DFT results

SevenNet-0 (machine-learned potential) run on NaPt4Sb2 [R-3m, rhombohedral] finished: formation energy = -0.35 eV/atom
GGA-PBE run on TiSiC2 [P3m1, trigonal], P3m1 order with 12% unlike pairs (remark: doubtful: it includes the strain energy of another functional's geometry) finished: formation energy = -0.19 eV/atom
MACE-MPA-0 (machine-learned potential) run on Fe2Co3Ni [P3m1, trigonal] finished: formation energy = 0.06 eV/atom
GGA-PBEsol run on CaNi2As2 [I4/mmm, tetragonal] finished: formation energy = -0.69 eV/atom
DFT-LDA run on In2O3 [P-3m1] (remark: doubtful: it includes the strain energy of another functional's geometry) finished: formation energy = -1.79 eV/atom; vs expt.: In2O3 (Ia-3): formation enthalpy -221.3 kcal/mol (298 K)
GGA-PBEsol run on Ga2Al2N3Sb [Pm, monoclinic] finished: formation energy = -0.60 eV/atom
GGA-PBE run on PdPtGe2 [Pmn21, orthorhombic] finished: formation energy = -0.44 eV/atom
PET-OMAD-S (machine-learned potential) run on SiSeI2 [C2/m, monoclinic] (remark: doubtful: it includes the strain energy of another functional's geometry) finished: formation energy = -0.06 eV/atom
GGA-PBE run on ferroelectric LN [R3c, rhombohedral] finished: formation energy = -2.62 eV/atom; vs expt.: formation enthalpy -1338 kJ/mol
r2SCAN meta-GGA run on TaWMo2P4 [Pmm2, orthorhombic] finished: formation energy = -0.70 eV/atom
r2SCAN meta-GGA run on Ge2Si [Pm, monoclinic] finished: formation energy = 0.02 eV/atom
PBE+D3(BJ) run on Cd3SeTe2 [P3m1, trigonal] finished: formation energy = -0.40 eV/atom
DFT-LDA run on ordered YIn0.5Ga0.5S3 [P-6m2, hexagonal] finished: formation energy = -1.36 eV/atom
rSCAN run on Zn4S3Se [Pm] (remark: doubtful: it includes the strain energy of another functional's geometry) finished: formation energy = -0.96 eV/atom
r2SCAN meta-GGA run on VNbC2 [Imma, orthorhombic] finished: formation energy = -0.59 eV/atom
MACE-MPA-0 (machine-learned potential) run on Mn3Ga [Pm-3n, cubic] (remark: not the ground state) finished: formation energy = -0.02 eV/atom
PBE+D3(BJ) run on ScNbCl8 [P2, monoclinic] finished: formation energy = -1.68 eV/atom
GGA-PBEsol run on tantalum dioxide bromide [P4/mmm, tetragonal] finished: formation energy = -2.13 eV/atom
MACE-MPA-0 (machine-learned potential) run on InB7P8 [Imm2, orthorhombic] (remark: doubtful: it includes the strain energy of another functional's geometry) finished: formation energy = 0.36 eV/atom
PET-OMAD-S (machine-learned potential) run on Ga3PAs2 [Imm2, orthorhombic] finished: formation energy = -0.34 eV/atom
rev-vdW-DF2 run on GeBi2Sb2I2 [R-3m, rhombohedral] finished: formation energy = -0.23 eV/atom
PW91 run on RuCoAl2 [I4/mmm, tetragonal] finished: formation energy = -0.64 eV/atom
GGA-PBE run on Ga2SbCl [P-6m2, hexagonal] (remark: doubtful: it includes the strain energy of another functional's geometry) finished: formation energy = -0.24 eV/atom
WC run on zinc metasilicate [C2/m, monoclinic] finished: formation energy = -2.28 eV/atom; vs expt.: ZnSiO3 (phase not stated): formation enthalpy -306.95 kcal/mol (298 K)
GGA-PBE run on TiSi2O6 [C222, orthorhombic] finished: formation energy = -2.86 eV/atom
MACE-MPA-0 (machine-learned potential) run on ordered HgS0.25Se0.25Te0.5 [P2/m, monoclinic] finished: formation energy = -0.02 eV/atom
GGA-PBEsol run on trimagnesium diantimonide [Pn-3m, cubic] finished: formation energy = -0.25 eV/atom; vs expt.: Mg3Sb2 (P-3m1): formation enthalpy -68 kcal/mol
rVV10 run on ordered MoS0.25SeTe0.75 [Pm, monoclinic] finished: formation energy = -0.47 eV/atom
DFT-LDA run on tetragonal lead bismuth niobate (remark: doubtful: it includes the strain energy of another functional's geometry) finished: formation energy = -2.41 eV/atom
GGA-PBEsol run on PbCdZrTe4 [R3m, rhombohedral] finished: formation energy = -0.45 eV/atom
GGA-PBE run on MoRh5 [Cm] (remark: doubtful: it includes the strain energy of another functional's geometry) finished: formation energy = -0.09 eV/atom
r2SCAN meta-GGA run on ordered LuIn0.5Ga0.5Se3 [P-3m1, trigonal] finished: formation energy = -1.04 eV/atom